compound & space group & case & method & remark & result \\
\hline
Fr₂PtTe₂ & Immm & neutral Fr interstitial (Frᵢ), 35-atom cell, from the pure elements & r2SCAN & - & formation energy 1.9 eV \\
RbNbAsO₅Cl & P4/nmm & (100) surface, 6.7 Å film & HSE06 & - & E_vac − E_VBM 8.0 eV \\
PtPd₄Se₈ & R-3m & neutral Pt monovacancy (VPt), 52-atom cell & rev-vdW-DF2 & doubtful & density of electronic states g(E) within roughly 0.4 eV on either side of the Fermi level 0.406 states/eV per atom \\
AgAl3 & P4/nmm & (100) surface, 5.7 Å film & r²SCAN+D4 & - & density of electronic states g(E) within roughly 0.2 eV on either side of the Fermi level 0.318 states/eV per atom \\
Ba₂AuCu & Amm2 & (010) surface, 4.5 Å film & HSE03 & doubtful: it includes the strain energy of another functional's geometry & E_surf 0.4 J m⁻² \\
LiSrP & P4/nmm & Te substituting for P, 1 in 16 & LAK & - & computed largest eigenvalue gap in the neighborhood of the Fermi level 1.463 eV; computed E_gap (HOMO-LUMO) 0.000 eV \\
RbKCdO₂ & I4mm & (100) surface, 8.0 Å film & MACE-MPA-0 (machine-learned potential) & - & E_surf 0.3 J m⁻² \\
ordered Sn₀.₅Ge₀.₅Se & - & neutral Ge monovacancy (VGe) (site 1 of 2) in a sheet, 32-atom cell & vdW-DF-cx & doubtful & workfunction 4.7 eV \\
wurtzite indium phosphide & P6₃mc & Li-for-In substitution (LiIn), 1 in 18 & PBEsol & doubtful & substitutional energy 1.4 eV \\
L12 Pt₃In & - & vanadium-for-In substitution, 1 in 8 & PBEsol & - & density of electronic states g(E) within roughly 0.4 eV on either side of the Fermi level 0.625 states/eV per atom \\
SnSi₅Ge₆ & P2 & neutral Si monovacancy (VSi) (site 1 of 3), 24-atom cell & HSE06 & - & computed E_gap (HOMO-LUMO) 0.000 eV \\
CaZnPb & - & (10-10) slab, about 12 Å thick & r2SCAN & doubtful & workfunction 4.1 eV \\
Nb₂MoRu₄Ag & P4/mmm & Cu-for-Ag substitution (CuAg), 1 in 4 & HSE06 & - & substitutional energy -0.9 eV \\
Ti3Au4 & I4/mmm & - & N12 & - & density of electronic states g(E) within roughly 0.4 eV on either side of the Fermi level 0.744 states/eV per atom; spin polarization ratio near the Fermi energy 3.84 %; maximum site-projected spin moment 0.189 μ_B \\
Sr2YScAu4Zn4 & C2/m & - & PBEsol & - & density of electronic states g(E) within roughly 0.4 eV on either side of the Fermi level 0.677 states/eV per atom; VRH shear modulus G 19.36 GPa; modulus of elasticity (Hill average) 52.94 GPa; maximum phonon frequency at Γ (simulation cell) 204.2 cm-1; alloy formation enthalpy from the P-3m1 parent compounds SrYAu₂Zn₂ and SrScAu₂Zn₂ 5.659 meV per atom; Voigt-Reuss-Hill Poisson ratio ν_VRH 0.367 \\
La2Pt3Sn & P63/mmc & - & r2SCAN & - & density of electronic states g(E) within roughly 0.4 eV on either side of the Fermi level 0.651 states/eV per atom \\